* ordered BaTe0.2S0.8 (C2/m): r²SCAN and r²SCAN+rVV10 highest polar longitudinal optical phonon frequency 242 cm-1
* In5S5Br (Pmn21): HSE06+SOC σ/τ at zero doping and T = 900 K 0.00015 ×10¹⁸ per Ω m s
* stannite-type Cu2HgGeS4: r2SCAN meta-GGA high-frequency dielectric constant ε∞ 10.5, ionic dielectric constant ε_ion 4.82, RI 3.25, n_max − n_min 0.063, sub-gap reflectivity R 0.280, αel 28.9 Å³ per formula unit
* RbMgAuSe2 (Cmme), T = 300 K: r²SCAN+rVV10 median mean free path of heat-carrying phonons 2.4 nm, median group velocity of heat-carrying phonons 1.4 km/s, τ_median of heat-conducting phonons 2.9 ps
* LaYO2(CN2) (P3m1): r2SCAN meta-GGA largest component of the Pockels tensor 1.47 pm/V, (n³r)_max 10.9 pm/V, highest n³r normalized by the relative permittivity in the field direction 0.91 pm/V
* Ca4Bi2O9 (P-3c1), n-type conduction: HSE06+SOC Seebeck coefficient S at T = 300 K and doping concentration 1e+18 cm⁻³ -406 μV K⁻¹, Seebeck coefficient S at T = 300 K and doping concentration 1e+19 cm⁻³ -217 μV K⁻¹, Seebeck coefficient S at T = 300 K and doping concentration 1e+20 cm⁻³ -74 μV K⁻¹, Seebeck coefficient S at T = 300 K and doping concentration 1e+21 cm⁻³ -12 μV K⁻¹
* CaCuAs2O7 (P2_1/c): r2SCAN meta-GGA pressure shift rate of the highest-frequency vibrational mode 6.2 cm-1/GPa, Grüneisen parameter of the highest-frequency mode 0.53, minimum mode Grüneisen parameter for frequencies at or above 50 cm-1 -0.2, incompressibility 80 GPa
* LiNbO3-type ZnTiO3 (R3c): r2SCAN meta-GGA hole Fröhlich coupling constant 3.27, polaron binding energy for holes 273 meV, hole polaron effective mass 5.6 m_e, average LO phonon energy 80 meV